Calculations on AgNi2VS4 (P-42m, no. 111) with MACE-MPA-0 (machine-learned potential) yield a single-crystal elastic constant C44 of 6.30 GPa, a Poisson's ratio νH in the Hill approximation of 0.319, an aggregate compressional wave velocity VP of 3.322 km/s, a transverse sound velocity vt of the polycrystalline aggregate of 1.713 km/s and a Debye temperature (elastic) of 207.0 K.
Calculations on Rb5AgO2Se (P4/mmm, no. 123) with DFT-HSE06 yield a calculated density of 3.618 g/cm3, a mean distance to the closest neighbouring atom of 2.635 Å, a cell length a of 5.573 Å, a lattice parameter c of 9.550 Å and an average of the 12 shortest interatomic distances from the Se site of 3.753 Å.
Calculations on NiIrCu6 (P4/mmm) (+2% biaxial strain in the (001) plane, other dimensions held) with DFT-r2SCAN yield a density of states within about 0.2 eV of the Fermi energy of 0.706 states/eV per atom, an E_strain of 10.33 meV/atom and a mean in-plane normal stress in the tension-positive convention of 7.003 GPa.
With DFT-HSE06, we obtain for Ga3In4BN8 (P3m1, no. 156) a calculated Eg (direct) of 1.239 eV.
With HISS, we obtain for CuGa2Te4 (C2, no. 5) a calculated band gap Eg of 0.00 eV.
Calculations on Ba3SrRh2O9 (P-3m1, no. 164) with v2-sregTM yield a calculated band gap Eg of 0.00 eV.
With DFT-PBEsol, we obtain for SrAg2GeS4 (Pmn21, no. 31) (+3% biaxial strain in the (100) plane, other dimensions held) a me* of 0.19 mₑ.
With PET-OMat-S (machine-learned potential), we obtain for La2Fe2SiGe3 (Cm, no. 8) an E_f of -0.59 eV atom⁻¹.